Simulation summary

| compound | system | theory | remark | result |
|---|---|---|---|---|
| sinoite (Si2ON2) | Au interstitial defect | DD-RSH-CAM | a lower state may be missing; the carriers may be the host's own; this method missed its lab check on levels | FWHM at 300 K of the luminescence from hole capture by a centre of charge 0 0.68 eV |
| bare Si(001)-2×1 | band of the rock of CH3 bonded to Si (mixed with the wag of SiH2 bonded to C and Ge; 2 modes per cell) at the reacting site after the step SiH3CH3(g) → SiH2CH3* + H* (at the two atoms of one dimer (bare Si and bare Ge)), A_cell = 2.4 nm² | PBEsol | not checked against measurements; the product may have lower forms | surface-normal component of the infrared intensity per cell 110 km/mol |
| sapphire (Al2O3) | Fe replacing Al, charge +2, spin 3/2, about C3 symmetry, nucleus: O with 4 Al at 1.84 to 2.00 Å, 3.51 Å from the atom with the most spin, mean of 3 alike | r2SCAN on HSE06 geometries | - | oxygen-17 quadrupole coupling constant (QCC) 2.28 MHz; N↑ − N↓ in the atom's Voronoi cell 0.010 electrons |
| the reaction cyclo[CH(O)CHCHCHCH]* → CHCHCHCHCHO* on Mo(110) | - | rev-vdW-DF2 | this method missed its lab check | barrier height from the adsorbed reactant to the transition state 0.65 eV |